Computed values

In2Ga2B4As5P3 [P1] by HSE06 hybrid DFT (remark: doubtful: it includes the strain energy of another functional's geometry) => energy of mixing ΔE_mix (reference states: InGaB2As4 and InGaB2P4, both in space group Cm) -1.851 meV/atom